Simulation summary

Formula, Space group, System, Method, Remark, Electron affinity [eV]
(10-10)-oriented AlGa5N3As3 surface, "P31m, trigonal", thickness t = 5.3 Å, r²SCAN+SOC, -, 4.24
(010)-oriented CsClF2 surface, "C2/m, monoclinic", thickness t = 12.1 Å, HISS+SOC, -, 1.75
Y2ScGaN4 (yttrium scandium gallium nitride), "C2/m, monoclinic", "(010) face, thickness t = 8.1 Å", PBEsol, -, 2.74
(010)-oriented Ag2Cr2SbS6 surface, "C2/m, monoclinic", thickness t = 5.4 Å, PBEsol, -, 5.04
Hf2SnS6, P-31m, "sheet, 2 layers", HSE06+D3, -, 5.61
(100)-oriented Ga6PAs5 surface, "C2, monoclinic", thickness t = 17.9 Å, LDA, -, 4.17
In4AlAs5 (indium aluminum arsenide), "I-4, tetragonal", "(100) face, thickness t = 9.5 Å", r2SCAN, -, 3.75
IrSF, -, sheet, r2SCAN, doubtful, 3.81
HgZn2SSe2, Cm, "(010) surface, 6.0 Å film", r2SCAN, -, 4.00
(010)-oriented gallium orthotantalate surface, "Pbcn, orthorhombic", thickness t = 17.4 Å, r²SCAN+D3(BJ), -, 3.75
(100)-oriented AlGa2NP2 surface, "I-4m2, tetragonal", thickness t = 5.5 Å, SOGGA, -, 4.76
Re2STe3, "P-1, triclinic", "nanosheet, 2-layer stack", r²SCAN+D3(BJ), -, 4.05
ZnHfN2, P3m1, "(11-20) surface, 4.8 Å film", r2SCAN, -, 2.30
Zr2Sn3Se10, C2/m, "sheet, 1 layer", HSE06+D3, -, 5.10
TlCdBr3, Pnma, "(010) surface, 4.1 Å film", HISS, -, 2.53
In3Ga2PSb4, R3m, "(11-20) surface, 4.4 Å film", HSEsol, doubtful: this k-mesh is coarse for a metal, 3.66